BaLa2Co (R3m)
functional: PET-OMat-S (machine-learned potential)
softest optical mode frequency at q = 0 (negative if unstable): 34.86 1/cm

SnTaTi(001) (I4/mmm, no. 139), 14.6 Å film
functional: HSE06 hybrid DFT
workfunction: 4.07 eV

Al3FeZr3Si2 (P-62m, no. 189)
functional: DFT (PBEsol)
C33: 240.5 GPa
C44: 122.2 GPa
Hill-averaged Poisson ratio: 0.244
polycrystalline longitudinal sound velocity: 6.914 km/s
shear sound speed (polycrystalline): 4.024 km/s
θD from elastic constants: 525.6 K

MnRb2I6(111) (Fm-3m, no. 225), 6.4 Å film
functional: PET-OMat-S (machine-learned potential)
surface formation energy: 0.03 J m-2